Within r2SCAN, In2SiO4 [Fd-3m] is found to have an atomic volume of 12.7 Å^3/atom.